zinc-blende InAs (F-43m), interstitial Na by DFT-HSE06 → ε(0/+) − E_v 0.43 eV, donor ionization energy (0/+) 0.00 eV
ilmenite magnesium titanate, Pm_Mg center by r2SCAN with HSE06 band edges (remark: further charges may be stable; 4f levels left out) → ε(0/+) − E_v 4.21 eV, donor ionization energy (0/+) 1.10 eV
carbon (No. 227), (Mg_C + Si_C) complex by DFT-HSE06 → ε(0/+) − E_v 0.14 eV, donor ionization energy (0/+) 5.16 eV, acceptor ionization energy (−/0) 4.26 eV, E_c − ε(−/0) 1.04 eV, ε(2−/−) − E_v 4.79 eV, E_c − ε(2−/−) 0.51 eV
t-zirconia, Mo_Zr center by r2SCAN with HSE06 band edges → ε(2−/−) − E_v 5.37 eV, E_c − ε(2−/−) 0.34 eV
wurtzite BeO (P63mc), vacancy of Be next to a vacancy of Be by DFT-r2SCAN (remark: v_Be–v_Be(-3) may not be converged; v_Be–v_Be(-4) may not be converged; v_Be–v_Be can rearrange into a lower defect) → ε(4−/3−) − E_v 3.43 eV
Ga3AlN4 (Pm), Mg on Ga's site, site 1a at 0.5 0 0.67 by r2SCAN with HSE06 band edges (remark: further charges may be stable) → acceptor ionization energy (−/0) 0.50 eV, E_c − ε(−/0) 3.22 eV
CaZnOS (P63mc), S vacancy by r2SCAN with HSE06 band edges → ε(0/2+) − E_v 1.64 eV, E_c − ε(0/2+) 2.40 eV, acceptor ionization energy (−/0) 3.47 eV, E_c − ε(−/0) 0.58 eV, ε(2−/−) − E_v 3.91 eV, E_c − ε(2−/−) 0.13 eV
gallium nitride, (Fe_Ga + Mg_Ga) complex by DFT-HSE06 → acceptor ionization energy (−/0) 0.56 eV, E_c − ε(−/0) 2.64 eV
SrBa₂SeO₆ (No. 225), V_Ba center by r2SCAN with HSE06 band edges → ε(2−/−) − E_v 1.17 eV, E_c − ε(2−/−) 3.40 eV
Pr₄Na₅Si₄O₁₆F (No. 82), Zr_Pr center by DFT-HSE06 (remark: 4f levels left out) → ε(0/+) − E_v 5.21 eV, donor ionization energy (0/+) 1.03 eV
magnesium chromate (No. 63), P_Cr center by DFT-HSE06 (remark: further charges may be stable) → acceptor ionization energy (−/0) 1.39 eV, E_c − ε(−/0) 2.39 eV
GaCdPS (No. 160), In_Cd center by r2SCAN with HSE06 band edges → ε(0/+) − E_v 2.11 eV, donor ionization energy (0/+) 0.02 eV